DFT results

At the r²SCAN level, BaVS3 (Cmc21) shows a spacing between the uppermost valence band and the next one of like spin of 0.06 eV.
At the r²SCAN level, Ca3Cu7Ag2 (R-3m) shows an interband ε2 at 3 eV of 6.2 and an interband ε2 at 5 eV of 4.6.
At the r2SCAN+rVV10 level, Bi2MnTe4 (C2/m) shows an E_form of -0.33 eV atom⁻¹.
At the r2SCAN + SOC level, C4H6CuN3 (I-42d) shows a SOC-induced valence-band spin splitting of 0.00 meV and a spin-orbit-induced spin splitting in the conduction band of 0.00 meV.
At the r²SCAN level, Mg5In4Bi (P4/mmm) shows an absorption cross section per particle volume (C_abs/V) for a small sphere immersed in water, 400 to 700 nm of 10 μm²/μm³ and an absorption cross section per particle volume (C_abs/V) for a small sphere immersed in water, 700 to 1350 nm of 1.3 μm²/μm³.
At the r2SCAN+U level, CrO6UY (P-31c) shows an avg. Bader charge (Y) of 2.33 e, an avg. Bader charge (Cr) of 1.87 e, an avg. Bader charge (U) of 2.99 e and an avg. Bader charge (O) of -1.20 e.
At the r²SCAN level, AlAuSrZn2 (Imm2) shows an unscreened Drude ħω_p of 5.75 eV, a lowest bare plasma energy over all polarisations of 5.04 eV, a lowest plasmon frequency of 10.35 eV, a localised surface plasmon Q factor (−ε1/ε2) for 633 nm light of 0.87, a solar absorptance of an opaque sample of 31 % and a daylight transmission at 10 nm thickness of 28 %.
At the r2SCAN+rVV10 level, C19H17NS (P-1) shows an electron m* at 16° relative to the a–b plane normal of 1.7 m_0, an electron effective mass at 12° from the a axis of 3.4 m_0 and an electron effective mass at 11° from the normal to the ac plane of 7.7 m_0.
According to r²SCAN, CeNaP2S6 (P-1) has a saturation magnetic polarisation Js of 0.049 T.
According to r2SCAN+rVV10, Br3InPb (P21/m) has an energy separation between the two highest valence bands of 0.03 eV.
At the HSE06 level, CsF6MoSr (Imma) shows a largest magnitude of the magnetisation integrated over one Mo-centred atomic sphere of 1.71 μB.
According to r²SCAN, FeGaV6 (Pm-3) has a site-averaged V spin moment (incl. induced contributions) of 0.36 μB and a site-averaged Fe spin moment (incl. induced contributions) of 1.46 μB.